Q: What does r2SCAN+rVV10 give for the etch step *Ga + *NH2 + HCl(g) → *Ga-Cl + NH3(g) (HCl turning NH2 into NH3; once the site has reacted with 2 HCl) on clean GaN(10-10) surface (periodic slab with a lateral area of 0.99 nm²)?
A: The highest occupied level of the slab (before the step, relative to vacuum) is -6.67 eV, the lowest unoccupied level of the slab (before the step, relative to vacuum) is -4.63 eV, the highest occupied level of the slab (after the step, with any gaseous product gone, relative to vacuum) is -7.06 eV and the lowest unoccupied level of the slab (after the step, with any gaseous product gone, relative to vacuum) is -5.02 eV.

Q: What does r2SCAN+rVV10 give for the etch step (*N)2(*NH)Si(NH2) + HF(g) → (*N)2(*NH)SiF + NH3(g) (HF replacing NH2, with a neighbouring group of the surface as the proton's relay) on a-Si$_3$N$_4$ with 4.3 NH$_2$/nm² and 4.3 NH/nm² (at the silicon atom originally bound to nitrogen at 1.71, 1.71, 1.81 and 1.85 Å, with the 1.71 Å bond being cleaved, 1.16 nm² slab model) (remark: one patch of a glass that a learned potential made; one site of one small amorphous model; the surface is metastable, as it has a lower form)?
A: The highest occupied level of the slab (before the step, relative to vacuum) is -4.52 eV and the lowest unoccupied level of the slab (before the step, relative to vacuum) is -0.78 eV.

Q: What does r2SCAN+rVV10 give for the reaction InCH3(g) → InCH3* (adsorption of a growth species) on H-passivated GaP(001) 2×2 surface (one H on each dimer, 1.18 nm² cell) (remark: its k-points omit Γ, so the gap may be too wide)?
A: The highest occupied level of the slab (before adsorption, relative to vacuum) is -5.05 eV, the lowest unoccupied level of the slab (before adsorption, relative to vacuum) is -3.16 eV, the highest occupied level of the slab (with the molecule adsorbed, relative to vacuum) is -4.81 eV and the lowest unoccupied level of the slab (with the molecule adsorbed, relative to vacuum) is -3.22 eV.

Q: What does r2SCAN+rVV10 give for the etch step (*O)(*Si)(*SiH)SiH + H2O2(g) → (*Si)(*SiH)SiH(OH) + *OOH (H2O2 breaking the Si-O back bond; O inserted in one of its back bonds) on (2×1) Si(100) with one hydrogen atom chemisorbed on each atom of the surface dimers (periodic slab with a lateral area of 1.18 nm²) (remark: its k-points omit Γ, so the gap may be too wide)?
A: The highest occupied level of the slab (before the step, relative to vacuum) is -5.34 eV, the lowest unoccupied level of the slab (before the step, relative to vacuum) is -3.49 eV, the highest occupied level of the slab (after the step, with any gaseous product gone, relative to vacuum) is -4.96 eV and the lowest unoccupied level of the slab (after the step, with any gaseous product gone, relative to vacuum) is -3.10 eV.

Q: What does r2SCAN+rVV10 give for a-SiO$_2$ surface, F surface density 4.1 nm⁻² (lateral cell area of 1.45 nm²) (remark: one edge is a state of the slab's back; one patch of a glass that a learned potential made)?
A: The highest occupied level of the slab (relative to vacuum) is -9.01 eV and the lowest unoccupied level of the slab (relative to vacuum) is -2.44 eV.

Q: What does r2SCAN+rVV10 give for the etch step (*Ge)GeF3 + HF(g) + H2O(g) → *GeH + GeF4(g) + H2O(g) (HF breaking the last Ge-Ge back bond, with H2O as the proton's relay; once the site has reacted with 2 HF) on Ge(100)-(2×1), with one H on each dimer atom (1.28 nm² cell) (remark: its k-points omit Γ, so the gap may be too wide)?
A: The highest occupied level of the slab (before the step, relative to vacuum) is -5.47 eV and the lowest unoccupied level of the slab (before the step, relative to vacuum) is -3.99 eV.

Q: What does r2SCAN+rVV10 give for a full inhibitor layer of bis(dimethylamino)dimethylsilane (bound by SiMe2(NMe2)2 + H* → SiC4H12N* + C2H7N) on hydroxylated m-ZrO$_2$(-111) with 4.5 bridging OH/nm² (1.33 nm² supercell, coverage of 2.3 molecules/nm²)?
A: The highest occupied level of the slab (relative to vacuum) is -5.80 eV and the lowest unoccupied level of the slab (relative to vacuum) is -1.52 eV.

Q: What does HSE06//r2SCAN+rVV10 give for an a-HfO$_2$ surface after ligand exchange of 6.7 OH/nm² by Cl, starting from 6.7 OH/nm² (lateral cell area of 1.20 nm²) (remark: a rebuilt layer, which a real surface needn't reach; one patch of a glass that a learned potential made)?
A: The highest occupied level of the slab (relative to vacuum) is -8.53 eV and the lowest unoccupied level of the slab (relative to vacuum) is -3.28 eV.

Task: estimate the HSE06//r2SCAN+rVV10 result for the MoS$_2$ monolayer after replacement of 11.5 S/nm² with 2 O per S (lateral cell area of 1.40 nm²) (remark: a rebuilt layer, which a real surface needn't reach).
Answer: highest occupied level of the slab (relative to vacuum) -7.61 eV and lowest unoccupied level of the slab (relative to vacuum) -6.16 eV

Q: What does r2SCAN+rVV10 give for hydroxylated bixbyite In$_2$O$_3$(111), with 3.4 bridging OH per nm², after replacing 2.3 OH per nm² by Cl (lateral cell area of 1.78 nm²)?
A: The highest occupied level of the slab (relative to vacuum) is -7.08 eV and the lowest unoccupied level of the slab (relative to vacuum) is -5.21 eV.

Task: estimate the r2SCAN+rVV10 result for a full inhibitor layer of butylphosphonic acid (bound by BuPO3H2 + OH* → PC4H10O3* + H2O) on amorphous WO3 with 4.1 OH per nm² (a model of tungsten's native oxide) (1.46 nm² cell, 1.4 molecules per nm²) (remark: one more molecule would fit; one patch of a glass that a learned potential made).
Answer: highest occupied level of the slab (relative to vacuum) -7.62 eV and lowest unoccupied level of the slab (relative to vacuum) -4.85 eV

Q: What does r2SCAN+rVV10 give for the reaction N-AlMe(OiPr)* + N → N-AlMe(OCMe2)* + NH (hydrogen abstraction by a radical; following N-H* + AlMe2(OiPr) → N-AlMe(OiPr)* + CH4; the grafted Al is bonded to one N and one NH2 of the surface) on AlN(10-10), with one NH2 on each top Al and one H on each top N (0.93 nm² cell)?
A: The highest occupied level of the slab (after the step, with any gaseous product gone, relative to vacuum) is -3.45 eV, the lowest unoccupied level of the slab (after the step, with any gaseous product gone, relative to vacuum) is -1.26 eV and the change in the cell's outward dipole (after the step, with any gaseous product gone, from the surface before the step) is -0.08 e Å.

Task: estimate the r2SCAN+rVV10 result for a full inhibitor layer of dichlorodimethylsilane (bound by SiMe2Cl2 + H* → SiC2H6Cl* + HCl) on amorphous Al$_2$O$_3$ with 7.2×10¹⁴ OH/cm² (1.11 nm² supercell, coverage of 3.6 molecules/nm²) (remark: one patch of a glass that a learned potential made; the slab has a lower form).
Answer: highest occupied level of the slab (relative to vacuum) -6.78 eV and lowest unoccupied level of the slab (relative to vacuum) -2.26 eV

Q: What does r2SCAN+rVV10 give for the etch step (*Ge)(*GeH)(*Si)Si(OH) + H2O(g) → (*Ge)(*GeH)Si(OH)2 + *SiH (H2O breaking the Si-Si back bond) on Si$_{0.5}$Ge$_{0.5}$(100)-(2×1):H (one H per dimer atom) (reacting Si initially bonded to O (1.66 Å), Si (2.36 Å), Ge (2.40 Å) and Ge (2.47 Å), breaking the 2.36 Å bond, cell area 1.22 nm²) (remark: its k-points omit Γ, so the gap may be too wide; one random arrangement of the alloy)?
A: The highest occupied level of the slab (before the step, relative to vacuum) is -4.92 eV and the lowest unoccupied level of the slab (before the step, relative to vacuum) is -3.29 eV.

Task: estimate the r2SCAN+rVV10 result for hydroxylated anatase TiO$_2$(001) surface with 4.7 terminal OH per square nanometre (lateral cell area of 1.28 nm²).
Answer: highest occupied level of the slab (relative to vacuum) -7.97 eV and lowest unoccupied level of the slab (relative to vacuum) -5.15 eV

Task: estimate the r2SCAN+rVV10 result for initially bare wurtzite ZnO(10-10) with 6.0 O/nm² each replaced by 2 Br (lateral cell area of 1.34 nm²).
Answer: highest occupied level of the slab (relative to vacuum) -6.41 eV and lowest unoccupied level of the slab (relative to vacuum) -5.79 eV

Q: What does r2SCAN+rVV10 give for the etch step (*C)3SiH + O(g) → (*C)3Si• + OH(g) (O• taking H) on 4H-SiC(0001), with one H on each top Si atom (0.98 nm² cell) (remark: on the hexagonally stacked one of this polytype's two terraces)?
A: The highest occupied level of the slab (before the step, relative to vacuum) is -6.14 eV and the lowest unoccupied level of the slab (before the step, relative to vacuum) is -3.29 eV.

Task: estimate the r2SCAN+rVV10 result for the etch step (*NH)2(*O)SiF + HF(g) + HF(g) → (*NH)(*O)SiF2 + *NH2 + HF(g) (HF breaking the Si-N back bond, with a second HF as the proton's relay) on amorphous Si2N2O with 1.7 NH2, 3.4 OH and 3.4 NH per nm² (at the Si that starts bonded to F at 1.59, O at 1.64, N at 1.69 and N at 1.71 Å, whose 1.71 Å bond breaks, 1.18 nm² cell) (remark: its edge-sharing tetrahedra may be unusually reactive; one patch of a glass that a learned potential made; one site of one small amorphous model; the surface is metastable, as it has a lower form).
Answer: highest occupied level of the slab (after the step, with any gaseous product gone, relative to vacuum) -5.51 eV, lowest unoccupied level of the slab (after the step, with any gaseous product gone, relative to vacuum) -1.10 eV and change in the cell's outward dipole (after the step, with any gaseous product gone, from the surface before the step) 0.02 e Å